Simulation summary

compound, space group, system, theory, remark, result
atomic Co adsorbed on Co(0001), -, -, RPBE//rev-vdW-DF2, the same calculation in rev-vdW-DF2 missed its lab check, formation energy (against Co(s)) 0.94 eV
N on O's site in amorphous InGaZnO4 (cooled at 3 K/ps), -, "at an O site originally bonded to Zn at 1.96 Å, Ga at 2.02 Å, In at 2.19 Å, In at 2.26 Å, Fermi level at the conduction band minimum, against ½N2 and ½O2", HSE06, "a learned potential made the glass; not checked against measurements, and a related check on crystals missed; one site in one model", formation energy (charge +1) 5.56 eV; formation energy (charge -1) 3.70 eV
cyclic adsorbate cyclo[CCCH₂CH₂CH(O)CHCH₂CH₂] on an Ir(211) slab, -, -, r²SCAN+rVV10//rev-vdW-DF2, the same calculation in rev-vdW-DF2 missed its lab check, "formation energy (against H2O(g), CH4(g) and H2(g)) 6.49 eV"
interstitial oxygen in amorphous indium gallium zinc oxide (In:Ga:Zn = 3:2:1), -, "at a site where it rests at charge 0 as a peroxide ion, with O bonded to Ga at 1.91 Å, In at 2.16 Å, and O bonded to Zn at 1.98 Å, Ga at 2.01 Å, Fermi level at the conduction band minimum, against ½O2", HSE06, "a learned potential made the glass; not checked against measurements, and a related check on crystals missed; a single hole may be bound too weakly; one site in one model", formation energy (charge -1) 0.46 eV
"amorphous In₂O₃ after uptake of one water molecule (molecular, or dissociative to give two OH)", -, "mean over sites beside voids, Fermi level at the conduction band minimum, against water vapour", HISS, "a learned potential made the glass; not checked against measurements, and a related check on crystals missed; without dispersion", "formation energy (charge 0, as two hydroxyls) -1.29 eV; formation energy (charge 0, as a whole molecule) -0.64 eV"
adsorbed CCHCC on Mo(110), -, -, r²SCAN+rVV10//rev-vdW-DF2, the same calculation in rev-vdW-DF2 missed its lab check, formation energy (against CH4(g) and H2(g)) 4.14 eV
dimolybdenum nitride, "I4₁/amd, no. 141", neutral vacancy on the Mo sublattice (V_Mo), PBEsol on r²SCAN geometries, "not checked against measurements; the host's order may not be its lowest; the perfect host can distort, which makes this less sure", formation energy (against bulk Mo) 0.74 eV
a vacancy of Ta in amorphous TaC, -, mean over sites, PBEsol on r²SCAN geometries, not checked against measurements; a learned potential made the glass; sites were chosen for an easy hop of the host's atom, formation energy (against bulk Ta) 3.52 eV
adsorbed CCHCCH₂O on Ru(101̄1), -, -, rev-vdW-DF2, this method missed its lab check, "formation energy (against CH4(g), H2O(g) and H2(g)) 3.29 eV"
SiCl₃ adsorbed on silicon-terminated C54-TiSi₂(111) after deposition of 8.8 at./nm² of silicon, -, surface cell area 1.36 nm², r²SCAN+rVV10//rev-vdW-DF2, the same calculation in rev-vdW-DF2 missed its lab check on clean surfaces, "formation energy (against HCl(g), SiH4(g) and H2(g)) -3.33 eV; change in adsorption energy from the clean surface (positive if weaker) -0.07 eV"
adsorbed CHCHCCH on Cu(111), -, -, r²SCAN+rVV10//rev-vdW-DF2, the same calculation in rev-vdW-DF2 missed its lab check, formation energy (against CH4(g) and H2(g)) 6.42 eV
adsorbed AlCp(N(CH₃)₂)2 on the Al–Ni-terminated (110) surface of NiAl, -, -, RPBE//rev-vdW-DF2, the same calculation in rev-vdW-DF2 missed its lab check, "formation energy (against Al(N(CH3)2)2Cp(g)) -0.37 eV; formation energy (against Al(s), CH4(g), NH3(g) and H2(g)) 10.59 eV"
"HCO* on C-precovered Rh(111), 4.0 C nm⁻²", -, surface cell area 1.01 nm², r²SCAN+rVV10//rev-vdW-DF2, the same calculation in rev-vdW-DF2 missed its lab check on clean surfaces; the slab's lower magnetic state isn't used, "formation energy (against CH4(g), H2O(g) and H2(g)) 1.52 eV"
surface-bound CCN on aluminum-terminated RuAl(100), -, -, r²SCAN+rVV10//rev-vdW-DF2, the same calculation in rev-vdW-DF2 missed its lab check, "formation energy (against CH4(g), NH3(g) and H2(g)) 4.31 eV"
Sc(CH3C(O)CHC(CH2)O) adsorbed on Sc/Si-terminated ScSi(010) (axes c < a < b), -, -, r²SCAN+rVV10//rev-vdW-DF2, the same calculation in rev-vdW-DF2 missed its lab check, "formation energy (against Sc(s), CH4(g), H2O(g) and H2(g)) 2.48 eV"
adsorbed AlH₃F on W(110), -, -, rev-vdW-DF2, this method missed its lab check, "formation energy (against Al(s), HF(g) and H2(g)) -4.26 eV"
interstitial H near the interface of amorphous Al2O3 on amorphous In3GaZn2O8, -, "5.8 Å into the amorphous Al2O3 from interface 1, bonded to 1 O at charge +1, bonded to 2 Al at charge -1, Fermi level at the VBM of amorphous In3GaZn2O8, against H2 molecules", r²SCAN, one site in one model; its depth differs with its charge; not checked against measurements, formation energy (charge +1) -1.67 eV; formation energy (charge -1) 3.56 eV
Al(CH₃CH(CH₂)CH₃)2 adsorbed on Al/Rh-terminated RhAl(110), -, -, rev-vdW-DF2, this method missed its lab check, "formation energy (against Al(s), CH4(g) and H2(g)) 3.13 eV"
an O vacancy near the interface of amorphous HfO2 on amorphous InGa3Zn2O8, -, "0.7 Å into the amorphous InGa3Zn2O8 from interface 2, at a site bonded to 1 Ga + 1 Hf + 1 Zn, Fermi level at the VBM of amorphous InGa3Zn2O8, against O2 molecules", HISS, one site in one model; not converged with the cell's size; a lower structure may be missing; not checked against measurements, formation energy (charge +2) -2.81 eV
Ni(CH₂CHCH)* on Ni/Si-terminated NiSi(111), -, -, RPBE//rev-vdW-DF2, the same calculation in rev-vdW-DF2 missed its lab check, "formation energy (against Ni(s), CH4(g) and H2(g)) 2.66 eV"
SiH₂SiH₂(ads) on PtSi(011) (b < a < c setting) with outermost Si layer, -, -, rev-vdW-DF2, this method missed its lab check, formation energy (against SiH4(g) and H2(g)) -1.51 eV
interstitial oxygen in amorphous indium gallium oxide (In:Ga = 2:1), -, "peroxo site, q = 0 geometry: d(O–Ga) = 1.90 Å, d(O–In) = 2.28 Å, d(O′–Ga) = 1.89 Å, d(O′–In) = 2.48 Å, EF = EC, vs. ½O₂", HSE06, "a learned potential made the glass; not checked against measurements, and a related check on crystals missed; a single hole may be bound too weakly; one site in one model; a lower form of another sort isn't counted", formation energy (charge -1) 0.58 eV
O-site F dopant in amorphous InGaZnO (In/Ga/Zn = 1/1/2), -, "O site coordinated by two Zn (1.98, 2.13 Å) and two In (2.11, 2.21 Å) in the pristine host, Fermi level at CBM, relative to ½F₂ and ½O₂", DD-PBE0, a learned potential made the glass; not checked against measurements; one site in one model, formation energy (charge +1) -0.29 eV; formation energy (charge -1) 1.11 eV
F-for-O substitution in amorphous Ga-Zn oxide with 1 Ga to every 2 Zn, -, "O site, host d(O–Zn) = 1.95, 1.97, 2.00, 2.02 Å, EF = E_CBM, μ = ½E(F₂) and ½E(O₂)", DD-PBE0, a learned potential made the glass; not checked against measurements; one site in one model, formation energy (charge +1) -0.19 eV